First-principles data

At the SevenNet-0 (machine-learned potential) level, Cs2LiSbI6 (space group Fm-3m) (-0.75% equibiaxial strain in (001)) shows an E(ε) − E(0) of 0.318 meV/atom and an avg. in-plane stress (+ = tension) of -0.160 GPa.

At the PBE+D3(BJ) level, K$_{4}$SrSe$_{2}$F$_{2}$ (space group P4/mmm, no. 123) (+1.2% axial strain in the [001] direction) shows an a-axis length of 4.703 angstrom, a unit cell dimension c of 14.80 angstrom, a density ρ of 2.232 g/cc, a nearest-neighbor distance averaged over all atoms of 2.766 angstrom, a d$_{min}$(K–first shell) of 2.517 angstrom and a distance from K to its farthest first-shell neighbor of 2.517 angstrom.

At the SCAN level, SnGeO$_{4}$ (space group P2/c, no. 13) (ε$_{biax}$ = -2% in the (001) plane) (remark: doubtful) shows a m$_{h}$* (harmonic average over directions) of 2.086 mₑ.

At the PBEsol level, an ultrathin sheet of WMoTe$_{4}$ shows an a-axis length of 3.410 angstrom, a unit cell dimension b of 6.259 angstrom, a nearest-neighbor distance averaged over all atoms of 2.720 angstrom and a thickness between the outermost atoms of 4.133 angstrom.